Calculations on Zr3O3N2 (space group Cmcm) with DFT-HSE06 yield a maximum directional lattice thermal conductivity κ_lat at T = 300 K (BTE with HSE06 force constants) of 17.95 W/mK.